- cubic aluminium antimonide, substitutional Au on the Al site, 1 of 27 replaced: PET-OMat-S (machine-learned potential) energy of substitution 1.07 eV
- tetragonal CoFeP2Pd2 (P-4m2, tetragonal), substitutional Ag on the Pd site, 1 of 8 replaced: HSE06 energy of substitution 1.24 eV